DFT results

compound & space group & functional & net magnetization [Bohr magnetons per atom] \\
\hline
monoclinic Cu$_{2}$Ni$_{6}$Co$_{9}$Y$_{2}$ & C2/m, No. 12 & r²SCAN & 0.95 \\
triclinic Cr$_{3}$O$_{8}$ & P$\bar{1}$, No. 2 & HSE06 & 0.00 \\
rhombohedral CaPb(BO3)2 & R-3, no. 148 & r²SCAN & 0.00 \\
hexagonal Pt$_{2}$LaB & P6$_{2}$22, No. 180 & PBE & 0.00 \\